First-principles data

We ran r2SCAN+rVV10//rev-vdW-DF2 on the splitting of surface-bound Mo(NH$_{3}$)P(PF$_{3}$)$_{4}$ into surface-bound Mo(NH$_{3}$)(PF$_{3}$)$_{4}$ and one phosphorus adatom on the (001) face of beta-Mo$_{2}$N terminated by molybdenum and nitrogen (remark: the same calculation in rev-vdW-DF2 missed its lab check) and found that its activation energy (E$_{a}$) relative to the adsorbed reactant state is 0.86 eV.

We ran r²SCAN on In at the coincidence interface of Rh(111) with O-terminated α-quartz SiO2(0001) (one solute atom per 0.81 nm², matched at 13:4 surface cells, rotated by 13.9°, SiO2 strained by -1.5% and -1.5%) (remark: not checked against measurements; an idealized interface, with no sites tried inside the SiO2; the host has moments that may be an artifact; the fracture surfaces are metastable; the bare oxygen-rich face may have a lower form) and found that its ΔE$_{seg}$ (free surface) for a solute moving from a bulk Rh substitutional site onto the Rh fracture surface, negative if bound is -2.02 eV.

When a nearest-neighbor Ta$_{Hf}$–Ca$_{Hf}$ pair in baddeleyite-type HfO$_{2}$ (charge -2, spin 1/2, about C1 symmetry, nucleus: Ca with 7 O at 2.21 to 2.42 Å, part of the defect, 3.28 Å from the atom with the most spin) is calculated with r2SCAN on HSE06 geometries, the C$_{Q}$(⁴³Ca) is -1.56 MHz and the atomic spin population (Voronoi partitioning) is 0.001 electrons.

When V_As near the Al$_{2}$O$_{3}$/GaAs(001) interface (Ga-terminated GaAs) (1.7 Å into the GaAs from interface 1, the upper cation-terminated (001) face of GaAs against Al2O3, at a site bonded to 4 Ga) is calculated with HSE06 (remark: one site in one model; one charge is only metastable; the defect moves or rebonds away from this site; includes a wider rearrangement of the stack; a lower state of another sort isn't counted; not converged with the cell's size; this method missed its lab check), the defect transition level (+2/+1) above E$_{V}$ of GaAs is -0.11 eV, the thermodynamic transition level (+2/+1), energy below the conduction band edge of GaAs is 1.36 eV, the E(+2/+1) − E$_{V}$, with E$_{V}$ of amorphous Al$_{2}$O$_{3}$ is 2.64 eV and the conduction band minimum of amorphous Al$_{2}$O$_{3}$ minus the (+2/+1) charge transition level is 2.80 eV.

We ran r2SCAN ΔSCF on r2SCAN+rVV10 geometries on a Cl atom (in Cl2Si; bonded to Si; one of 2 alike) of the adsorbed product of the step SiCl3* → SiCl2* + Cl* (earlier: Si2Cl6 dissociates at its bond to SiCl3; SiCl3 = trichlorosilyl) on clean Si(100)-p(2×2) with buckled dimers (coverage 0.85 per nm²) (remark: its lab check passed, but had no case like this; the product may have lower forms) and found that its binding energy E$_{b}$ of the chlorine 2p3/2 level with respect to the vacuum level of the surface without adsorbates (calibrated to one measured line) is 204.23 eV.

We ran r2SCAN molecular dynamics on one impact of a neutral 25 eV Ar atom on α-cristobalite SiO2(101) with 2.4 OSiMe3 and 2.4 OH per nm² (incident along the normal, aimed at a point 0.1 Å from the highest Si atom, on a line that passes 0.87 Å from H 2.2 Å above the top and 1.28 Å from C 1.2 Å above the top, slab at 0 K) (remark: one trajectory, not a mean) and found that its largest depth attained by Ar along the inward normal from the uppermost host atom (negative above it) is -1.31 Å, its nearest approach of the impinging particle to any carbon atom is 2.14 Å, its nearest approach of the impinging particle to any hydrogen atom is 1.52 Å, its nearest approach of the impinging particle to any oxygen atom is 3.15 Å and its nearest approach of the impinging particle to any silicon atom is 1.64 Å.

We ran PBEsol on an isolated Co adatom on Ta(110) with 25% Zn in the top layer (remark: the same calculation in r2SCAN+rVV10 missed its lab check on metal adatoms; functionals disagree on its spin; the added element's arrangement is assumed) and found that its adatom adsorption energy, E$_{ads}$ = E(slab+atom) − E(slab) − E(atom) is -5.389 eV.

We ran r²SCAN on a Pt$_{i}$ center in ordered Mg$_{0.5}$Zn$_{0.5}$O (Pmc2$_{1}$, orthorhombic) (an ordered alloy) (remark: this charge state isn't settled) and found that its Bader charge of the Pt atom in charge state +4 is 1.36 e, its Bader charge of the Pt atom in charge state +2 is 0.63 e, its Bader charge of the Pt atom in charge state +1 is 0.17 e and its Bader charge of the Pt atom in charge state 0 is -0.26 e.